{"formula": "molecular O₂ at an interstitial site in a-Ga-Zn-O (Ga:Zn atomic ratio 2:1)", "case": "averaged over sites neighbouring voids", "xc": "DD-PBE0", "remark": "a learned potential made the glass; not checked against measurements; it may sooner change its charge at most sites; a lower hop is often missed; one hop doesn't show how mobile it is", "lowest single-hop barrier (charge 0, O2 moves to another place) [eV]": 1.56}
{"formula": "fluorine substituting for oxygen in amorphous indium gallium zinc oxide (In:Ga:Zn = 3:1:2)", "case": "avg. over sites", "xc": "HSE06 (relaxed in HSE06)", "remark": "a learned potential made the glass; not checked against measurements; a lower hop is often missed; one hop doesn't show how mobile it is; the sites that gave a value needn't be typical", "lowest single-hop barrier (charge +1, F moves to another place) [eV]": 1.17}
{"formula": "O-site vacancy in 5:1 In:W amorphous oxide (cation atomic ratio)", "case": "avg. over sites", "xc": "DD-PBE0", "remark": "a learned potential made the glass; not checked against measurements", "lowest single-hop barrier (charge +2, the vacancy moves) [eV]": 0.64}
{"formula": "interstitial H in amorphous Ga-Sn-Zn oxide (Ga:Sn:Zn = 1:2:4)", "case": "mean over 4 sites with 1 Sn + 1 Zn around the site", "xc": "HSE06", "remark": "a learned potential made the glass; not checked against measurements", "lowest single-hop barrier (charge -1, H moves among the metals) [eV]": 0.81}
{"formula": "F interstitial in amorphous In-Ga-Zn-O (In:Ga:Zn = 1:3:2)", "case": "avg. over sites", "xc": "HISS", "remark": "a learned potential made the glass; not checked against measurements; a lower hop is often missed; one hop doesn't show how mobile it is", "lowest single-hop barrier (charge -1, F moves to another place) [eV]": 1.25}
{"formula": "F_O in low-density a-InGaZnO₄ (5.53 g/cm³)", "case": "avg. over sites", "xc": "r2SCAN", "remark": "a learned potential made the glass; not checked against measurements; a lower hop is often missed; one hop doesn't show how mobile it is; the sites that gave a value needn't be typical", "lowest single-hop barrier (charge +1, F moves to another place) [eV]": 1.39}
{"formula": "F interstitial in amorphous In-Ga-Zn-O (In:Ga:Zn = 2:2:1)", "case": "avg. over sites", "xc": "r2SCAN", "remark": "a learned potential made the glass; not checked against measurements; a lower hop is often missed; one hop doesn't show how mobile it is", "lowest single-hop barrier (charge -1, F moves to another place) [eV]": 0.83}
{"formula": "F interstitial in amorphous In-Ga-Zn-O (In:Ga:Zn = 1:1:4)", "case": "avg. over sites", "xc": "DD-PBE0", "remark": "a learned potential made the glass; not checked against measurements; a lower hop is often missed; one hop doesn't show how mobile it is", "lowest single-hop barrier (charge -1, F moves to another place) [eV]": 0.80}
{"formula": "O_i in a-Ga-Zn-O (Ga:Zn = 5:1)", "case": "avg. over sites", "xc": "HSE06 (relaxed in HSE06)", "remark": "a learned potential made the glass; not checked against measurements; it may sooner change its charge at most sites; a lower hop is often missed", "lowest single-hop barrier (charge 0, the O-O bond passes to another pair of O) [eV]": 1.40}
{"formula": "O-site vacancy in 5:1 In:Hf amorphous oxide (cation atomic ratio)", "case": "average of 5 O sites with 3 nearest-neighbor In", "xc": "HSE06", "remark": "a learned potential made the glass; not checked against measurements", "lowest single-hop barrier (charge +2, the vacancy moves) [eV]": 0.43}
{"formula": "oxygen vacancy in amorphous indium–gallium–magnesium oxide (In:Ga:Mg atomic ratio 1:1:1)", "case": "avg. over sites", "xc": "DD-PBE0", "remark": "a learned potential made the glass; not checked against measurements; in r2SCAN it would probably ionise first at most sites; a larger cell would probably lower r2SCAN's barrier at most sites", "lowest single-hop barrier (charge 0, the vacancy moves) [eV]": 1.85}
{"formula": "O interstitial in amorphous In-Ga-Zn-O (In:Ga:Zn = 1:4:1)", "case": "avg. over sites", "xc": "HSE06", "remark": "a learned potential made the glass; not checked against measurements; it may sooner change its charge at some sites; a lower hop is often missed", "lowest single-hop barrier (charge -2, the spare oxide ion moves on) [eV]": 0.88}
{"formula": "molecular H₂ trapped interstitially in an amorphous In/Ga/Zn oxide, In:Ga:Zn = 5:1:3", "case": "averaged over sites neighbouring voids", "xc": "r2SCAN", "remark": "a learned potential made the glass; not checked against measurements", "lowest single-hop barrier (charge 0, H2 moves to another place) [eV]": 1.09}
{"formula": "H_i in a-In-Si-O (In:Si = 5:1)", "case": "site with 2 In neighbours, averaged over 4 sites", "xc": "HSE06", "remark": "a learned potential made the glass; not checked against measurements; in r2SCAN it would probably ionise first at some sites", "lowest single-hop barrier (charge -1, H moves among the metals) [eV]": 0.80}
{"formula": "an interstitial N2 molecule in amorphous In-Ga-Zn oxide (In:Ga:Zn = 2:3:1)", "case": "mean over sites beside voids", "xc": "HISS", "remark": "a learned potential made the glass; not checked against measurements; a lower hop is often missed; one hop doesn't show how mobile it is", "lowest single-hop barrier (charge 0, N2 moves to another place) [eV]": 2.17}
{"formula": "F_O defect in a-In-Zn-O (In/Zn = 1/3)", "case": "avg. over sites", "xc": "HSE06 (relaxed in HSE06)", "remark": "a learned potential made the glass; not checked against measurements; a lower hop is often missed; one hop doesn't show how mobile it is", "lowest single-hop barrier (charge +1, F moves to another place) [eV]": 1.62}